Calculated properties

a-InGaZnO4 (low density, 4.75 g/cc), Zn atom (neighbours O at 1.94, 1.94 and 2.03 Å; H at 1.62 Å; nearest metal Ga at 2.84 Å; 1.62 Å from the defect) at an O vacancy holding one H (charge -1; as H on metal; the missing O was bonded to 3 In; nearest metals In at 1.7 Å, In at 1.7 Å, In at 2.2 Å, Zn at 3.1 Å and Zn at 3.3 Å) by LAK on r2SCAN geometries (remark: such values missed their lab check; a learned potential made the glass; it may ionize in a larger cell; metals trap two of the electrons, and in HSE06 such forms are almost never as stable as charge +1) → quadrupole coupling C_Q of ⁶⁷Zn 18.7 MHz, field-gradient asymmetry η 0.39
post-reaction complex for the gas-phase ligand metathesis RuF5 + TiCl4 → RuClF4 + TiCl3F, quartet by PW6B95-D3(BJ)//ωB97X-D3(BJ) (remark: not checked against measurements) → enthalpy at 298 K relative to the separated reactants -186.1 kJ/mol
cubic boron phosphide in F-43m, Sn substituting for B at the (111) coherent twin boundary, a rotation twin, charge +1 by r2SCAN (VASP) → shortest Sn-P distance (on the site nearest the fault plane) 2.327 Å, displacement of Sn off its site (on the site nearest the fault plane) 0.02 Å, Bader charge of Sn (far from the fault) 0.9 e, shortest Sn-P distance (far from the fault) 2.325 Å, displacement of Sn off its site (far from the fault) 0.01 Å
elementary step Si2Cl6* → SiCl2SiCl3* + Cl* over Co/Si-terminated CoSi(100) with 20.5 Co adatoms per nm², 1.17 nm² cell by harmonic transition-state theory on RPBE//rev-vdW-DF2 (remark: may be too fast, as any rise to the separated fragments isn't counted; further bonds break past the saddle) → log10 of the reaction probability per collision from the gas (300 °C) -15.8
gaseous Y(OEt)3, name: triethoxoyttrium by r2SCAN-D4//ωB97X-D3(BJ) (remark: not checked against measurements) → vertical ionization energy 8.10 eV, adiabatic ionization energy 8.10 eV, vertical electron affinity 0.39 eV, adiabatic electron affinity 0.59 eV, anion vertical detachment energy 0.73 eV
amorphous MgSiO3, reaction Mg-O + H2 → Mg-H + H-O of one molecule with one Mg-O bond, at one 2.01 Å bond picked for a low transition state, with the attacked Mg bonded to 4 O, and the leaving O to 1 Si and 3 Mg at angles of 88°, 91° and 122° to the bond, with the molecule beside it, before it reacts by r2SCAN+rVV10 (remark: a learned potential made the glass) → Bader charge of the attacked Mg 1.68 e, Bader charge of the leaving O -1.65 e, Bader charge of the molecule's attacking H -0.04 e, Bader charge of the transferred H 0.01 e
Si2N2O in Cmc21, B on Si's site next to O on N's site, charge -1, spin 1/2, about C1 symmetry, nucleus: Si with 1 O at 1.64 Å, 3 N at 1.71 to 1.78 Å and 1 B at 2.27 Å, 2.27 Å from the atom with the most spin by PBEsol on HSE06 geometries (remark: this charge is never the stable one) → net spin on the atom (in its Voronoi cell) 0.110 electrons
bixbyite In2O3 in Ia-3, Al on In's site next to Mo on In's site, charge +1, spin 1, on the In site with 6 O at a mean 2.18 Å and the In site with 6 O at a mean 2.19 Å, about C1 symmetry, nucleus: In with 6 O at 2.11 to 2.28 Å, 3.37 Å from the atom with the most spin by r2SCAN on HSE06 geometries (remark: the isotropic part lacks core polarization) → isotropic ¹¹⁵In hyperfine coupling a 89.2 MHz, axial ¹¹⁵In hyperfine coupling b (A∥ = a + 2b) 1.08 MHz
ZnSe (F-43m) at a substitutional Li doping level of 6.9×10²⁰ cm⁻³ (Zn-site dopant fraction x = 3.12%), periodic array of neutral dopants, at the undoped r2SCAN lattice, no spin-orbit coupling by HSE06 on r2SCAN geometries (remark: this method missed its lab check) → calculated change in the band gap on doping (between the host-like band edges) 0.035 eV
bare cubic TaN(100), distorted, etch step Cl2(g) → 2 Cl (each on 1 Ta) (Cl2 breaking its Cl-Cl bond), 1.54 nm² cell by r2SCAN+rVV10 (remark: its electronic state is in doubt; the ideal slab's distortion is peculiar to this cell) → zero-point correction to the reaction energy (from the separated reactants to the product) 0.05 eV
amorphous phase of In-Ga-Zn-O with 2:1:3 cation stoichiometry, In atom (with a share of the trapped electrons; neighbours O at 2.23, 2.31 and 2.32 Å; nearest metal Zn at 3.07 Å; 4.09 Å from the defect) at interstitial H (charge -1; as a hydroxyl; nearest metals Zn at 2.3 Å, In at 2.5 Å, Zn at 2.6 Å, In at 2.8 Å and In at 2.8 Å) by DFT (r2SCAN) (remark: such values missed their lab check, which had only other elements; a learned potential made the glass; it may ionize in a larger cell; metals trap two of the electrons, and in HSE06 such forms are almost never as stable as charge +1) → quadrupole coupling C_Q of ¹¹⁵In 150 MHz, field-gradient asymmetry η 0.68
C on O's site with added F near the interface of amorphous SiO2 on amorphous InGaZnO4 (model 2), 1.9 Å into the amorphous InGaZnO4 from interface 1 by hybrid DFT (HSE06) (remark: one site in one model; one charge is only metastable; the glass itself may hold the carrier; includes a wider rearrangement of the stack; an unsure charge correction; its depth differs with its charge; this method missed its lab check) → transition level above valence band of amorphous InGaZnO4 (+5/+1) 3.25 eV
cubic Sc2O3 in Ia-3, Mg on Sc's site next to a vacancy of O, charge +1, on the Sc site with 6 O at 2.08 to 2.16 Å, atom: Sc with 5 O at 1.97 to 2.10 Å, 2.3 Å from the defect by HSE06 ΔSCF on r2SCAN geometries (remark: such values missed their lab check, which had only other elements) → core-level Sc 2p binding-energy shift (relative to the same site in the perfect crystal) 0.20 eV, core-level Sc 2p binding-energy shift (relative to the mean over Sc's sites in the perfect crystal) 0.29 eV
cubic yttrium oxide in Ia-3, Mn at an interstitial site by DFT (r2SCAN) (remark: a lower state may be missing) → local moment on the Mn atom (charge +4, in its PAW sphere) 2.81 μB, local moment on the Mn atom (charge +3, in its PAW sphere) 3.59 μB, local moment on the Mn atom (charge +2, in its PAW sphere) 4.25 μB, local moment on the Mn atom (charge +1, in its PAW sphere) 3.54 μB, local moment on the Mn atom (charge 0, in its PAW sphere) 2.79 μB, local moment on the Mn atom (charge -1, in its PAW sphere) 2.66 μB
cubic InAl3P4 in P-43m, substitutional Nb impurity at the Al site, an ordered alloy by r2SCAN with HSE06 band edges (remark: a charge may not be stable) → lowest stable charge -1 e
wurtzite aluminum nitride, complex formed by a N vacancy and H at an interstitial site, charge -2, Cs symmetry, local vibrational mode: the highest of 3 by DFT (r2SCAN) → harmonic wavenumber 2119 cm-1, harmonic wavenumber (D in place of the defect's H) 1512 cm-1
pristine rutile SnO2(110), etch step *SnBr + HBr(g) → *SnBr-Br + H (on 1 O) (HBr splitting its H-Br bond; once the site has reacted with 1 HBr), 1.29 nm² cell by r2SCAN+rVV10 (remark: sensitive to the slab's thickness) → calculated gap of the thin slab with its surface states (before the step) 1.39 eV
α-cristobalite SiO2(101) with 4.9 single silanols per nm², band of the O-H stretch of weakly hydrogen-bonded OH bonded to Si (the lower in wavenumber of 2 such; 2 modes per cell) at the reacting site after the step O-SiMe3* + AlCl3 → O-AlCl2* + SiMe3Cl (earlier: SiMe3(NMe2) binds at O-H and loses NMe2 as HNMe2), 1.6 nm² cell by rev-vdW-DF2 (remark: the product may have lower forms) → mean length of the stretching bonds 0.981 Å
otherwise unpassivated Ge(001)-(2×1), reaction SiH2Cl* → SiHCl* + H* (decomposition of an adsorbed fragment; the group's H moves to a surface Ge atom that is three or more bonds from its site, and its Si atom bonds to a surface Ge atom that is two bonds from its site) at the two atoms of one dimer (Ge-SiH2Cl and Ge-Cl), 2.56 nm² cell by rev-vdW-DF2//r2SCAN+rVV10 (remark: not checked against measurements; a state with two lone dangling bonds may have a lower, spin-polarized form; other bonds change too; the reference surface relaxed to a lower form) → reaction energy 0.66 eV
thermal ALD of Mo2N on Mo/N-terminated β-Mo2N(001) from Mo((CH3)3CN)2(N(CH3)2)2, then H2, then NH3, doses: 10 Pa for 2 s then 100 Pa for 10 s then 100 Pa for 10 s, with 5 s purges by a mean-field microkinetic model on RPBE//rev-vdW-DF2 (worse than guessing on published processes) (remark: this model missed its lab check; the model lacks some of a nitride's states, so a lack of growth may be false; the model has no sink for the precursor's carbon, so any that stays limits growth; saturation is unsure, as dense layers rebuild the surface; no growth of Mo2N; that may be false, as this functional puts deposition too far uphill) → net Mo growth per cycle (100 °C) 0.00 atoms/nm², net N growth per cycle (100 °C) 0.00 atoms/nm², net Mo growth per cycle (200 °C) 0.00 atoms/nm², net N growth per cycle (200 °C) 0.00 atoms/nm², net Mo growth per cycle (300 °C) 0.00 atoms/nm², net N growth per cycle (300 °C) 0.017 atoms/nm²
the reaction CCHCHCHCO* → CCHCHCHC* + O* on Ir(100) by rev-vdW-DF2 (remark: this method missed its lab check) → activation barrier from the adsorbed reactant 0.65 eV
zinc-blende ZnS in F-43m, vacancy of Zn next to interstitial H, charge -1, atom: S with 3 Zn at 2.26 to 2.27 Å, 2.2 Å from the defect by DFT (r2SCAN) (remark: leaves out electrons in basins with no nucleus) → Bader charge of S (ground state) -0.91 e, change in the Bader charge of S (from the perfect crystal) 0.03 e
silicon (100) surface in the 2×1 reconstruction with one fluorine atom at each end of every dimer, etch step Br2(g) → Br (on a further Si) + Br (on a further Si), with the surface's Si-Si parted (the first reaction of Br2 near the Si-Si back bond of (*Si)SiF3; once the site has reacted with 2 F2), 1.18 nm² cell by HSE06-D3(BJ)//r2SCAN+rVV10 with a ωB97M-V cluster correction (remark: r2SCAN+rVV10 missed its lab check on barriers; another bond may react more easily) → activation barrier (from the adsorbed state) 0.72 eV, transition-state energy (relative to the separated reactants) 0.47 eV, reverse barrier 3.34 eV, overall barrier (largest rise from any state to a later one) 0.72 eV
a free-standing (111) film of 6 cation layers cut from monoclinic (P21/c) Hf0.5Zr0.5O2, Hf and Zr in alternate planes, bare, doped with 2 N for O and 1 O vacancy per 49 Å² cell, dopants in the middle layers by r2SCAN+rVV10 (remark: not checked against measurements; the k-mesh can miss a band edge) → ionisation energy (face with the higher vacuum level) 7.01 eV, ionisation energy (face with the lower vacuum level) 6.98 eV, electron affinity (face with the higher vacuum level) 3.36 eV, electron affinity (face with the lower vacuum level) 3.34 eV, calculated band gap (counting any surface states) 3.65 eV
reaction SiH3N(CH3)2* → N(CH3)2* + SiH3* on Si-terminated C54-TiSi2(111) precovered with 13.2 F per nm², 1.36 nm² cell by r2SCAN+rVV10//rev-vdW-DF2 (remark: the same calculation in rev-vdW-DF2 missed its lab check on clean surfaces' barriers; the layer has a lower arrangement that the search missed; the barrier may be too high, as the path starts above the reactants' lowest state; the surface itself rearranges; counts from the reactant's rearranged layer; the top may be too high, as its layer is in a higher form than the reactant's; the search may have missed a lower arrangement of the layer; may include a further rebuilding of the surface; the layer is metastable; the clean surface's value is doubtful; it binds differently on the clean surface) → energy of the transition state less that on the clean surface, both relative to the gas 0.69 eV
(0001)-oriented wurtzite-phase ZnO, surface-hydroxylated to 5.6 bridging OH groups/nm², surface O atom (bonded to H and Zn; accepting an H bond from O; 0.6 Å above the adsorbate-free surface's top heavy atom; one of 2 alike) beside intact adsorbed H2O2, coverage 0.92 per nm² by HSE06 ΔSCF on r2SCAN+rVV10 geometries (remark: the slab has an unscreened polarization field; the slab's own field lowers the top's lines by roughly 0.2 eV against the substrate's; at best metastable, as a reacted form is lower; a bond of the surface opens) → core-level O 1s binding energy (from the vacuum level of the adsorbate-free surface, calibrated to one measured line) 534.51 eV, core-level O 1s binding-energy shift (relative to the substrate's own line) 1.40 eV
InN(0001):H, reaction Al(CH3)3(g) + H* → Al(CH3)2* + CH4(g) (exchange with a surface group; the molecule's C atom bonds to the surface group's H atom, and the rest of the molecule stays on the surface) at a surface In atom, H on three top atoms in four, 1.30 nm² cell by transition-state theory on RPBE//r2SCAN+rVV10 (remark: not checked against measurements; a carrier lies partly on the slab's underside; the barrier may be largely the molecule's release from another site) → log10 of the rate of crossing the barrier in s⁻¹ (from the gas at 1 Torr, per free site, 400 °C) -7.6, log10 of the rate of crossing the barrier in s⁻¹ (from the gas at 1 Torr, per free site, 550 °C) -6.2, log10 of the rate of crossing the barrier in s⁻¹ (from the gas at 1 Torr, per free site, 700 °C) -5.3
trigonal ditungsten carbide in P-31m, Y diffusing by the vacancy mechanism, on W's site, paired with a vacancy of W by DFT (r2SCAN) → Bader charge of Y (at the transition state) 1.60 e, magnetic moment of Y (at the transition state) 0 μB, relaxation volume (at the transition state) 7.2 Å³, shortest Y-C distance (at the transition state) 2.27 Å
a free-standing (101) film of 4 cation layers cut from polar orthorhombic (Pca21) ZrO2, polar axis c, with 1 × (OH⁻ added on the positive face and H⁺ added on the negative face) per 37 Å² cell by HSE06 on r2SCAN+rVV10 geometries (remark: not checked against measurements; the bare film is only metastable; sensitive to the arrangement of H) → change in ionisation energy from the bare film (from the bulk band edge, mean of both faces) 0.12 eV
tetragonal magnesium fluoride in P4_2/mnm, rutile-type structure, in shear on (001) along [010], other stresses relaxed by DFT (r2SCAN) (remark: this method missed its lab check; the crystal gives way abruptly) → ideal shear strength (first peak of the true stress) 17.0 GPa
the gas-phase protolysis TiCpCl3 + HCl → TiCl4 + CpH by PW6B95-D3(BJ)//ωB97X-D3(BJ) (remark: the same calculation in ωB97M-V missed its lab check on activation energies) → activation enthalpy at 298 K (from separated reactants, singlet path) 144.5 kJ/mol
Cp ligand loss, Al(CH3CH(CH2)CH3)2(C5H5)(ads) → Al(CH3CH(CH2)CH3)2(ads) + C5H5(ads), on the Al-terminated NiAl(100) surface by RPBE//rev-vdW-DF2 (remark: this method puts whole depositions too far uphill; a bond is so stretched that an adsorbate may be little more than its pieces; an adsorbate's ring lies on the surface, and has nearly left its metal) → reaction energy (each species adsorbed separately) -0.90 eV